Q: What does phonons at Γ and the response to a field (r²SCAN) give for alpha-ZnP2 (P43212)?
A: The static relative permittivity supplied to AMSET is 9.9 and the effective polar optical phonon energy ħω_po is 32 meV.

Q: What does phonons at Γ and the response to a field (r²SCAN) give for Mg4TeSe2S (Pmn21) (temperature: 600, bands: hse06, carriers: holes, doping: 19)?
A: The static relative permittivity supplied to AMSET is 7.0 and the effective polar optical phonon energy ħω_po is 42 meV.

Q: What does phonons at Γ and the response to a field (r²SCAN) give for rock-salt ScN (Fm-3m)?
A: The static relative permittivity supplied to AMSET is 50.0 and the effective polar optical phonon energy ħω_po is 81 meV.

Q: What does phonons at Γ and the response to a field (r²SCAN+rVV10) give for PbGe3Se4 (Pm)?
A: The static relative permittivity supplied to AMSET is 27.7 and the effective polar optical phonon energy ħω_po is 18 meV.

Task: estimate the phonons at Γ and the response to a field (r²SCAN+rVV10) result for CdAl4Sb4S (R3m).
Answer: static relative permittivity supplied to AMSET 11.3 and effective polar optical phonon energy ħω_po 30 meV

Task: estimate the phonons at Γ and the response to a field (r²SCAN) result for chalcopyrite AgAlS2 (temperature: 600, bands: hse06, carriers: holes, doping: 19).
Answer: static relative permittivity supplied to AMSET 7.6 and effective polar optical phonon energy ħω_po 42 meV

Q: What does phonons at Γ and the response to a field (r²SCAN) give for monoclinic Zn2Si2AsP3 (C2, No. 5) (temperature: 600, bands: hse06, carriers: holes, doping: 19)?
A: The static relative permittivity supplied to AMSET is 11.6 and the effective polar optical phonon energy ħω_po is 46 meV.

Task: estimate the phonons at Γ and the response to a field (r²SCAN+rVV10) result for orthorhombic Na2PdO2 (Immm, No. 71).
Answer: static relative permittivity supplied to AMSET 7.7 and effective polar optical phonon energy ħω_po 46 meV

Q: What does phonons at Γ and the response to a field (r²SCAN+rVV10) give for tetragonal BeGeP2 (I-42d, No. 122)?
A: The static relative permittivity supplied to AMSET is 10.7 and the effective polar optical phonon energy ħω_po is 47 meV.

Task: estimate the phonons at Γ and the response to a field (r²SCAN+rVV10) result for AsS2 (P21).
Answer: static relative permittivity supplied to AMSET 10.3 and effective polar optical phonon energy ħω_po 26 meV

Task: estimate the phonons at Γ and the response to a field (r²SCAN+rVV10) result for trigonal MgSb4Te7 (P-3m1, No. 164).
Answer: static relative permittivity supplied to AMSET 102.9 and effective polar optical phonon energy ħω_po 18 meV

Task: estimate the phonons at Γ and the response to a field (r²SCAN) result for orthorhombic TlGaO2 (Ima2, No. 46).
Answer: static relative permittivity supplied to AMSET 21.5 and effective polar optical phonon energy ħω_po 36 meV

Task: estimate the phonons at Γ and the response to a field (r²SCAN+rVV10) result for monoclinic AgZnInTe3 (Cm, No. 8).
Answer: static relative permittivity supplied to AMSET 11.6 and effective polar optical phonon energy ħω_po 21 meV

Q: What does phonons at Γ and the response to a field (r²SCAN) give for orthorhombic K2CuTaSe4 (Fddd, No. 70)?
A: The static relative permittivity supplied to AMSET is 8.2 and the effective polar optical phonon energy ħω_po is 15 meV.

Q: What does phonons at Γ and the response to a field (r²SCAN+rVV10) give for rhombohedral CaBi2Se4 (R-3m, No. 166) (temperature: 900, bands: hse06, carriers: electrons, doping: 19)?
A: The static relative permittivity supplied to AMSET is 33.3 and the effective polar optical phonon energy ħω_po is 21 meV.

Task: estimate the phonons at Γ and the response to a field (r²SCAN+rVV10) result for CdZn2Te3 (Imm2) (temperature: 900, bands: hse06, carriers: holes, doping: 19).
Answer: static relative permittivity supplied to AMSET 10.5 and effective polar optical phonon energy ħω_po 23 meV

Q: What does phonons at Γ and the response to a field (r²SCAN+rVV10) give for monoclinic Zn4(P2S6)3 (C2/m, No. 12)?
A: The static relative permittivity supplied to AMSET is 6.5 and the effective polar optical phonon energy ħω_po is 37 meV.

Q: What does phonons at Γ and the response to a field (r²SCAN) give for orthorhombic ZnGaON (Pmc2_1, No. 26)?
A: The static relative permittivity supplied to AMSET is 10.4 and the effective polar optical phonon energy ħω_po is 68 meV.

Q: What does phonons at Γ and the response to a field (r²SCAN+rVV10) give for CsK2Ag3As2 (R-3m)?
A: The static relative permittivity supplied to AMSET is 10.9 and the effective polar optical phonon energy ħω_po is 15 meV.

Q: What does phonons at Γ and the response to a field (r²SCAN+rVV10) give for GeSi7 (P-43m)?
A: The static relative permittivity supplied to AMSET is 12.0.

Task: estimate the phonons at Γ and the response to a field (r²SCAN+rVV10) result for orthorhombic Ta2Pd3Se8 (Pbam, No. 55) (temperature: 600, carriers: electrons, doping: 19).
Answer: static relative permittivity supplied to AMSET 14.9 and effective polar optical phonon energy ħω_po 15 meV

Q: What does phonons at Γ and the response to a field (r²SCAN+rVV10) give for rhombohedral KPt2Se3 (R-3m, No. 166)?
A: The static relative permittivity supplied to AMSET is 11.1 and the effective polar optical phonon energy ħω_po is 16 meV.

Task: estimate the phonons at Γ and the response to a field (r²SCAN) result for zinc blende CdS.
Answer: static relative permittivity supplied to AMSET 9.1 and effective polar optical phonon energy ħω_po 36 meV

Task: estimate the phonons at Γ and the response to a field (r²SCAN) result for B3 ZnO.
Answer: static relative permittivity supplied to AMSET 9.3 and effective polar optical phonon energy ħω_po 69 meV